{"compound": "SrSbBiO6", "space_group": "P312", "system": "-3% uniaxial strain along [11-20]", "method": "PBEsol", "static ε_r": 10.6}
{"compound": "FeSi2", "space_group": "P4/mmm", "system": "-1% uniaxial strain along [001]", "method": "HSE06", "DOS near E_F (about ±0.2 eV) [states/eV per atom]": 0.321, "average v_F [10⁵ m/s]": 3.123, "total energy per atom referenced to zero strain [meV/atom]": 1.927, "longitudinal stress in uniaxial tension (+) or compression (−) [GPa]": -4.919}
{"compound": "Zn3Se2O", "space_group": "Cmc21, no. 36", "method": "r2SCAN", "directionally averaged lattice thermal conductivity κ_L at room temperature [W/m·K]": 8.684, "Tr(κ_L)/3 at room temperature with zero isotopic mass variance [W/m·K]": 9.023}
{"compound": "Pt3O8", "space_group": "R-3, no. 148", "method": "SevenNet-l3i5 (machine-learned potential)", "atomic volume [Å³ per atom]": 11.4}
{"compound": "SnHg2ZnTe4", "space_group": "Pmm2, no. 25", "method": "MACE-MPA-0 (machine-learned potential)", "remark": "without LO-TO splitting", "highest optical phonon frequency at Γ [cm-1]": 160}
{"compound": "V2AgPd5", "space_group": "I4/mmm, no. 139", "system": "on the lattice of V2NiPd5", "method": "r2SCAN", "average nearest-neighbor distance [Å]": 2.702, "average Ag-site bond length (12 nearest neighbors) [Å]": 2.710}
{"compound": "Ti2CuAs4", "space_group": "P-4m2", "method": "HSE06", "calculated band gap E_g [eV]": 0.00}
{"compound": "Tl2Se", "space_group": "P-3m1, no. 164", "method": "PBEsol", "DOS near E_F (about ±0.2 eV) [states/eV per atom]": 0.088}
{"compound": "NiAs-type SnCu", "space_group": "P63/mmc, no. 194", "method": "LDA", "E_form [eV atom⁻¹]": -0.01}
{"compound": "YAu2", "space_group": "I4/mmm, no. 139", "method": "BEEF-vdW", "DOS near E_F (about ±0.2 eV) [states/eV per atom]": 0.391, "average v_F [10⁵ m/s]": 6.348}
{"compound": "CsRbAgSb", "space_group": "P21/m, no. 11", "method": "PBEsol", "atomic volume [Å³ per atom]": 38.3}
{"compound": "Ga2SeS", "space_group": "R3m, no. 160", "system": "-0.5% uniaxial strain along [1-100]", "method": "HSE06+D3(BJ)", "calculated smallest valence-to-conduction band gap at the same k-point [eV]": 2.120, "total energy per atom referenced to zero strain [meV/atom]": 0.185, "longitudinal stress in uniaxial tension (+) or compression (−) [GPa]": -0.531}
{"compound": "GaIn6N2As5", "space_group": "R3m, no. 160", "method": "PET-OMat-S (machine-learned potential)", "atomic volume [Å³ per atom]": 24.7}
{"compound": "PdCu", "space_group": "P4/mmm, no. 123", "system": "on the lattice of AuCu", "method": "N12", "DOS near E_F (about ±0.2 eV) [states/eV per atom]": 0.526, "average v_F [10⁵ m/s]": 5.642}
{"compound": "NiZnSn2O6", "space_group": "R3, no. 146", "method": "LDA", "remark": "doubtful: it includes the strain energy of another functional's geometry", "E_form [eV atom⁻¹]": -1.53}
{"compound": "Cu3Ni3Sn2", "space_group": "Fmmm, no. 69", "system": "+3% biaxial strain in the (100) plane", "method": "r2SCAN", "atomic volume [Å³ per atom]": 13.4}
{"compound": "B3 MgSe", "system": "+2.4% biaxial strain in the (001) plane, other dimensions held", "method": "PET-OMAD-S (machine-learned potential)", "total energy per atom referenced to zero strain [meV/atom]": 8.434, "mean in-plane normal stress in the tension-positive convention [GPa]": 2.083}
{"compound": "SrHOI", "space_group": "P63mc, no. 186", "system": "-1% biaxial strain in the (0001) plane", "method": "HSE06", "calculated band gap E_g [eV]": 4.58}
{"compound": "rhombohedral BaTiO3", "space_group": "R3m", "system": "+2.25% uniaxial strain along [11-20], other dimensions held", "method": "optB86b-vdW", "total energy per atom referenced to zero strain [meV/atom]": 4.595, "longitudinal stress in uniaxial tension (+) or compression (−) [GPa]": 5.399}
{"compound": "ZrNbWN3", "space_group": "P-3m1, no. 164", "method": "optB86b-vdW", "DOS near E_F (about ±0.4 eV) [states/eV per atom]": 0.386}
{"compound": "CdMg2S2Se", "space_group": "Imm2", "method": "PBEsol", "CBM effective mass [m0]": 0.20}
{"compound": "Al5AsSb4", "space_group": "R3m, no. 160", "method": "r2SCAN", "CBM effective mass [m0]": 0.15}
{"compound": "Hf3S3Se2Te", "space_group": "P3m1, no. 156", "system": "+0.75% biaxial strain in the (0001) plane", "method": "rev-vdW-DF2", "DOS near E_F (about ±0.2 eV) [states/eV per atom]": 0.193, "total energy per atom referenced to zero strain [meV/atom]": 1.025, "mean in-plane normal stress in the tension-positive convention [GPa]": 0.994}
{"compound": "Mo4VRu", "space_group": "P4/mmm, no. 123", "system": "on the lattice of Nb4VRu", "method": "r2SCAN", "DOS near E_F (about ±0.2 eV) [states/eV per atom]": 0.944, "intraband plasma frequency ω_p (isotropic average) [eV]": 3.879, "basal-plane Drude plasma energy ħω_p [eV]": 4.228, "c-axis unscreened plasma energy [eV]": 3.063, "direction-averaged resistivity scaling figure of merit (ρ_0λ) [10⁻¹⁶ Ω m²]": 11.15, "product of resistivity and electron mean free path in the ab plane [10⁻¹⁶ Ω m²]": 9.461}